When a Zn atom occupying a Ga lattice site next to a Fe atom occupying a Ga lattice site ($\mathrm{Zn_{Ga}}$–$\mathrm{Fe_{Ga}}$) in GaN (charge -1, spin 5/2, about Cs symmetry, nucleus: Fe with 4 N at 1.92 to 1.98 Å, part of the defect and with the most spin) is calculated with PBEsol on HSE06 geometries (remark: transition-metal guests' couplings missed their lab check; the orbital term is left out, and may be large), the ⁵⁷Fe Fermi contact coupling is -11.1 MHz and the ⁵⁷Fe dipolar hyperfine parameter A$_{dip}$ (A∥ = A$_{iso}$ + 2A_dip) is -0.15 MHz.
When an In atom occupying a Ga lattice site next to a Fe atom occupying a Ga lattice site ($\mathrm{In_{Ga}}$–$\mathrm{Fe_{Ga}}$) in β-Ga$_2$O$_3$ in #12 (charge 0, spin 5/2, on the Ga site with 6 O at a mean 2.00 Å and the Ga site with 6 O at a mean 2.00 Å, about C1 symmetry, nucleus: Fe with 6 O at 1.94 to 2.12 Å, part of the defect and with the most spin) is calculated with HSE06 hybrid DFT (remark: transition-metal guests' couplings missed their lab check; the orbital term is left out, and may be large), the ⁵⁷Fe Fermi contact coupling is -21.0 MHz and the ⁵⁷Fe dipolar hyperfine parameter A$_{dip}$ (A∥ = A$_{iso}$ + 2A_dip) is 0.08 MHz.